With r2SCAN+rVV10, we obtain for the reaction Al-O + NH3 → Al-NH2 + H-O of one molecule with one Al-O bond in Zr₂Al₂O₇ glass (at one 1.85 Å bond picked for a low transition state, with the attacked Al bonded to 5 O, and the leaving O to 1 Al and 3 Zr at angles of 91°, 101° and 110° to the bond, in the product) (remark: a learned potential made the glass; other bonds change too; the attacked bond doesn't fully break) a Bader charge of the attacked Al of 2.51 e, a Bader charge of the leaving O of -1.42 e, a Bader charge of the molecule's N of -1.55 e and a Bader charge of the transferred H of 0.63 e.